When hcp Sn (P63/mmc) is calculated with GFN1-xTB (tight binding), the elastic Debye temperature is 334.8 K. In the lab, Sn (white) shows a Debye temperature of 200 K (low temperature limit). We ran r2SCAN on BaCa2Al (Cmcm) (on the lattice of BaCa2Sn) and found that its elastic Debye temperature is 192.7 K. We ran PBEsol on HgNb3Ta2 (Cmmm, no. 65) and found that its elastic Debye temperature is 283.4 K. We ran r2SCAN on Pd2ZrPb3 (Fmm2) and found that its elastic Debye temperature is 163.0 K.